Computed values

- HfO2(-111) (monoclinic, hydroxylated, 2.3 terminal OH nm⁻² + 2.3 bridging OH nm⁻²), surface Hf atom (bonded to 6 O, and to Cl of the adsorbate; 1.5 Å below the adsorbate-free surface's top heavy atom; one of 2 alike) beside reacted WCl6 (split into Cl5W (on Hf and O) and Cl (on Hf)), areal coverage of 0.76 per square nanometer: r2SCAN ΔSCF on r2SCAN+rVV10 geometries (remark: its lab check passed, but had no case like this; other products may be lower; less sure for a transition metal in a compound) hafnium 4f7/2 core-electron binding energy shift (ΔCEBE) from the same level in the substrate 0.07 eV, Hf 4f7/2 CLS in the initial-state approximation, relative to the substrate peak 0.02 eV, Hf 4f7/2 final-state shift vs. the substrate line 0.05 eV